DFT results

Within r²SCAN, the aluminum monoxycarbide (110) surface [Pna21, #33] is found to have an ionization potential of 3.7 eV.
Within r2SCAN+rVV10, C1 N3 P1 [R-3c, #167] is found to have a net moment of 0.0 μB per atom.
SrLa2Re4O12 [R3] was studied in HSE, where its density equals 8.47 g/cm³ and its energy above competing phases equals 71 meV/atom.
Y2Th2Cr8Al5GeC6 [Amm2] was studied in r²SCAN, where its shear modulus equals 95 GPa and its Young's modulus equals 227 GPa.
NbO2F [R3] was studied in r²SCAN, where its electronic permittivity by r2SCAN equals 3.23.
Mn4Si3 [I222] was studied in r²SCAN, where its density equals 5.61 g/cm³, its energy above competing phases equals 81 meV/atom, its cohesive energy equals 4.12 eV/atom and its states at Fermi level equals 0.48 per eV per atom.
Ag1 F4 Tl1 [P21/c, #14] was studied in GW (G₀W₀@HSE06), where its theoretical band gap equals 2.7 eV.
Nb1 O6 V2 [P21/c, #14] was studied in r2SCAN+U, where its density equals 5.01 g/cm³ and its energy above competing phases equals -2 meV/atom.
Ag1 K4 S4 Tl1 [I222, #23] was studied in r²SCAN, where its net moment equals 0.0 μB per atom.
Mg3 Na2 Pb2 [Pmma, #51] was studied in r²SCAN, where its density equals 4.43 g/cm³, its energy above competing phases equals 88 meV/atom, its cohesive energy equals 1.98 eV/atom and its states at Fermi level equals 0.12 per eV per atom.
Cu1 Ir1 Ti6 [Pmna, #53] was studied in r²SCAN, where its energy of formation equals -0.3 eV per atom.
Within r2SCAN+rVV10, Ag1 As1 Co1 [Pm, #6] is found to have an energy of formation of -0.1 eV per atom.
thorium ditelluride [P-62m, #189] was studied in HSE06 with spin-orbit coupling, where its narrowing of HSE06's band gap by spin-orbit coupling equals 0.00 eV.
Within r²SCAN, Be1 Mg2 O3 [P-62m, #189] is found to have an energy of formation of -2.7 eV per atom.
GaTe3Cl4 [P1] was studied in r2SCAN+rVV10, where its energy of formation equals -0.8 eV per atom.
Within r²SCAN, PbIn2S4 [Pnma] is found to have a bulk modulus of 63 GPa.
Cu2WTcO6 [R-3] was studied in r2SCAN+U, where its density equals 7.88 g/cm³.
O4 Ti1 V1 [P21, #4] was studied in r2SCAN+U, where its bulk modulus equals 218 GPa.
Within r²SCAN, AuGeNbO5 [P-1] is found to have a density of 6.27 g/cm³, an energy above competing phases of 131 meV/atom and a cohesive energy of 5.32 eV/atom.
Al1 Li1 N4 W2 [P-3m1, #164] was studied in HSE, where its theoretical least direct gap equals 1.35 eV.
Within r²SCAN, Fe1 Mo4 W1 [P4/mmm, #123] is found to have a bulk modulus of 256 GPa.
Within r²SCAN, C1 Mo1 Re1 [Pna21, #33] is found to have a density of 13.49 g/cm³, an energy above competing phases of 190 meV/atom, a cohesive energy of 6.85 eV/atom and a states at Fermi level of 0.61 per eV per atom.
Co2 Cu2 Na4 O5 [P42/mnm, #136] was studied in r2SCAN+U, where its largest atomic moment equals 2.35 μB, its magnetisation equals 0.00 T and its lead of parallel spins over the best other order equals -46 meV per magnetic atom.
Within r²SCAN, B1 Os4 Re5 [P-6m2, #187] is found to have a net moment of 0.0 μB per atom.